HSE gives ordered In0.25Ga0.75Sb [Pmn21, no. 31] a volume per atom of 30.3 Å³ per atom.
r²SCAN gives K3Sr5Ge4Ta4O24 [P4/mmm, no. 123] a volume per atom of 12.0 Å³ per atom.
r²SCAN gives Sn3Ge(PO4)4 [P21] a volume per atom of 13.3 Å³ per atom.
r²SCAN predicts that Hf10Pt3B17 [Cmcm, no. 63] has a volume per atom of 11.0 Å³ per atom.